DFT results

| Formula | Space group | System | Method | Average nearest-neighbor distance ⟨dNN⟩ [Å] | Slab thickness between the outermost nuclei [Å] | Shortest interatomic contact [Å] |
|---|---|---|---|---|---|---|
| GaAlPAs | P3m1, No. 156 | (11-20) surface, 7.8-Å-thick slab | hybrid DFT (HSE06) | 2.352 | 6.481 | 2.300 |